DFT results

At the a model fitted to full electron-phonon transport (PBEsol, on bands fitted to HSE06's, with spin-orbit coupling) level, orthorhombic RuTe2 (carriers: electrons) shows an optimal orientation-averaged n-type S²σ from a model fitted to full e-ph matrix elements of 17 μW/(cm K²).

According to r2SCAN, Ti5Ga2C3 (R-3m) (spin-orbit: if heavy) has a phonon-limited resistivity at 300 K along the most conductive direction (r2SCAN, with any spin-orbit correction) of 12.92 μΩ cm, a ratio of worst-direction to best-direction resistivity in r2SCAN, after any SOC correction of 9.42, a ρph(77 K) from Ziman's formula (r2SCAN, with any SOC correction) of 2.14 μΩ cm, a relative increase in electron-phonon resistivity with temperature at 300 K in r²SCAN (spin-orbit correction included, if any) of 0.418 % per K, an electron Drude lifetime τD at T = 300 K from r2SCAN, with spin–orbit correction if any of 21.0 fs and a bare plasma frequency from the r2SCAN functional, after any correction for spin-orbit effects of 3.56 eV.

According to PET-MAD, in a cluster expansion on structures that the potential relaxed and DFT didn't, Mg2Bi2Te5 (P-3m1, #164) (pair: Bi Mg) (remark: for two elements that lie mostly apart) has a critical temperature for disordering predicted by a machine-learned interatomic potential's cluster expansion of 1160 K.

According to Boltzmann equation in PET-MAD, on a structure that the potential relaxed and DFT didn't, YSiO (R-3m, #166) (temperature: 300) has a mean phonon thermal conductivity κph at 300 K from the Peierls-Boltzmann equation with a learned interatomic potential of 10.23 W m-1 K-1, a largest eigenvalue of the κl tensor at 300 K (MLIP + BTE) of 13.13 W m-1 K-1, a MLIP-BTE phonon thermal conductivity at 300 K, minimised over all directions of 4.43 W m-1 K-1, a κL anisotropy (max/min) at 300 K from the phonon BTE with an ML potential of 2.96, a directionally averaged lattice thermal conductivity κL of the isotopically pure crystal at 300 K from the phonon BTE with an ML potential of 10.30 W m-1 K-1 and an average phonon linewidth as a percentage of frequency at 300 K from a BTE calculation with a machine learning potential (MLP) of 1.31 %.

At the Boltzmann equation in PET-MAD, on a structure that the potential relaxed and DFT didn't level, Nb3LaS6 (P-62m, #189) (temperature: 300) shows a relative coherence contribution to the lattice thermal conductivity at 300 K (BTE, machine-learned potential) of 0.99 %, a fraction of the scattering of heat-carrying phonons arising from four-phonon (4ph) processes at 300 K in a Boltzmann transport calculation with a machine learning interatomic potential (MLIP) of 5.1 %, a mean free path above which phonons carry half of the heat at 300 K (Boltzmann transport, machine-learned potential) of 47.4 nm, a phonon thermal conductivity along a at 300 K from the BTE with MLIP force constants of 12.62 W m-1 K-1, a bb component of the lattice thermal conductivity tensor at 300 K (BTE with MLIP force constants) of 12.62 W m-1 K-1 and a phonon thermal conductivity along the c axis at 300 K from the BTE with an ML potential of 5.97 W m-1 K-1.

According to r2SCAN+U, FeSmCaO4 (Aem2, #39) has a ρ of 5.83 g/cm3 and an energy relative to the most stable decomposition products of 52 meV/atom.

At the HSE06 level, AlIrTaLi (F-43m, #216) shows a calculated band gap Eg of 1.06 eV.

According to r2SCAN, the (107) face of AlTc3Mo2W (P4/mmm, #123) has a specific surface energy of 2.92 J/m^2.

At the r2SCAN level, InTlS2 (R-3m, #166) shows a modulus of elasticity in shear of 26 GPa and a Young's modulus E of 66 GPa.

At the r2SCAN level, TiNi7CuLi2O11 (P1, #1) shows an E_f of -1.56 eV/atom.

According to r2SCAN, Cs2In3 (I4/mmm) has a ρ of 4.98 g/cm3, an energy relative to the most stable decomposition products of -16 meV/atom, a cohesive energy of 2.02 eV/atom and a total density of states (TDOS) at EF of 0.03 per eV per atom.

According to r2SCAN+rVV10, HfOSe (P213, #198) has a K0 of 145 GPa.